| compound | symmetry | system | functional | remark | result |
|---|---|---|---|---|---|
| Nb_5/GaN(10$\bar{1}$0) (clean surface) | - | lowest-energy structure found, unreacted with the surface | DFT (PBEsol) | the same calculation in r2SCAN+rVV10 missed its lab check; a larger cell may hold a lower, longer shape; rests on an intact structure that is metastable against reacting with the surface | fragmentation energy into adsorbed clusters of 3 and 2 atoms 1.68 eV |
| clean Ru(0001) surface | - | Co atom (bonded to 10 C) of intact adsorbed CoCp2, surface coverage 0.99 nm⁻² | RPBE ΔSCF on r2SCAN+rVV10 geometries | its lab check passed, but had no case like this; may be in another magnetic state; its calibration, in a metal, may not carry over; less sure for a transition metal in a compound | Co 2p3/2 BE (vs. E$_F$, one-point calibration to experiment) 778.26 eV |
| In-Ga-Zn oxide (amorphous, 1:2:1 metal atomic ratio) | - | Zn atom (bonded to 4 O; 3.65 Å from the defect) at an O vacancy (charge +2; the missing O was bonded to 2 Ga and 1 Zn; nearest metals Zn at 2.1 Å, Ga at 2.3 Å, Ga at 2.9 Å, Ga at 3.0 Å and Zn at 3.7 Å) | LAK on r2SCAN geometries | such values missed their lab check; a learned potential made the glass | C_Q(⁶⁷Zn) -23.3 MHz |
| GeO$_2$ in non-crystalline form | - | one triplet O2 molecule, at one cell's bottleneck, in a ring of 8 Ge and 8 O atoms, centred 2.1 Å from the nearest atom of the undisturbed glass, closest contact O to O 2.54 Å, at the transition state | r2SCAN+rVV10 | a learned potential made the glass; the search can miss sites where the gas takes an electron or reacts | highest harmonic frequency of the guest (host atoms fixed) 1640 cm^-1; harmonic vibrational frequency of the guest's 2nd highest mode with the glass atoms frozen 240 cm^-1; 3rd highest harmonic vibrational wavenumber of the guest in the rigid glass 210 cm^-1; harmonic wavenumber ν̃ of the 4th highest guest mode in a rigid glass matrix 190 cm^-1; harmonic wavenumber ν̃ of the 5th highest guest mode in a rigid glass matrix 130 cm^-1 |
| fluorine atom adsorbed on the Co/Si termination of CoSi(100) | - | fluorine in the energetically favored site, area density 1.3 nm⁻² | RPBE on rescaled rev-vdW-DF2 geometries | the same calculation in rev-vdW-DF2 missed its lab check on pure metals; the clean slab may be magnetic | E$_{ads}$ (F, ref. HF − ½ H$_2$ gas), negative if exothermic -0.99 eV |
| amorphous Al$_2$O$_3$/amorphous InGaZnO$_4$ heterostructure | - | O vacancy with added N (charge +5; 3.5 Å into the amorphous InGaZnO4 from the interface; nearest its centre are N at 0.0 Å, O at 1.2 Å and O at 1.2 Å) in a stack | PBEsol on HSE06 geometries | atoms' shifts narrowly missed their lab check; one small model of the interface; includes a wider rearrangement of the stack; an unsure alignment; atoms move off their sites; the defect has rebonded away from its first site | change in initial-state O 1s binding energy caused by the defect at one atom 3.6 Å from its centre 1.48 eV; change in In 3d binding energy on introducing the defect (initial-state model, single atom, lower in value of 2 kinds of site 3.7 Å from the defect centre) 0.68 eV; average initial-state In 3d BE shift due to the defect for the 2 atoms in the higher-valued of 2 groups 3.7 Å from its center 1.04 eV |
| the aqueous conversion of [Fe(NO3)2(H2O)3] (pentagonal bipyramidal, quintet, ligand bound by 4 O) to [Fe(NO3)2(H2O)2] (octahedral, quintet, ligand bound by 4 O) | - | balanced by liquid water; ligand, in any protonation state: nitrate | ωB97M-V/SMD//B3LYP-D4 with no outer waters | not checked against measurements | standard free energy change ΔG° at 25 °C 20.1 kJ/mol |
| initially unpassivated ZrN(100) with sulfur adsorbed to an areal density of 7.2 atoms/nm² | - | surface area of 0.84 nm² per cell | r2SCAN+rVV10 | a rebuilt layer, which a real surface needn't reach; the slab may be too thin | avg. Bader partial charge, added S on 3 Zr -1.07 e; r(S-Zr), average bond length for added S atoms bonded to 3 Zr 2.577 Å |
| Cu | Fm$\bar{3}$m | randomly distributed Nb_Cu substitutional defects, defect-to-lattice-site ratio 2.9:100 | r2SCAN on PBEsol geometries | - | approximate Cu share of the projected DOS at the Fermi level 85 %; approximate Nb share of the projected DOS at the Fermi level 15 % |
| bare, unpassivated (001) surface of the monoclinic polymorph of HfO$_2$ | - | C atom (bonded to H, O and 2 C) of intact adsorbed AlMe2(OiPr), surface coverage 0.95 nm⁻² | r2SCAN on r2SCAN+rVV10 geometries | the surface is metastable, as it has a lower form; at best metastable, as a reacted form is lower; a bond of the surface opens | Bader atomic charge q(C) in the electronic ground state 0.42 e; Bader charge of C with the core hole (hole charge included) -0.61 e; adsorbate Bader electron gain in the core-hole state (overstates charge transfer) 0.14 |
| amorphous SiO2 of ordinary density, built by bond switching | - | one HCl molecule, at one cell's lowest site, centred 3.26 Å from the nearest atom of the undisturbed glass, closest contact H to O 2.01 Å, at rest | r2SCAN+rVV10 | the glass is a bond-switching model | net charge of the molecule from Bader analysis -0.01 e; molecular bond length 1.291 Å; maximum atomic displacement of the glass 0.02 Å; E$_{strain}$ (glass) 0.01 eV |
| HfSiO4 | I41/amd | Al on Si's site next to a vacancy of O, charge +1, atom: O with 1 Al at 1.71 Å and 2 Hf at 2.03 to 2.27 Å, 1.7 Å from the defect | r2SCAN meta-GGA | - | ground-state q$_{Bader}$(O) -1.42 e; defect-induced change in the Bader charge on oxygen 0.06 e |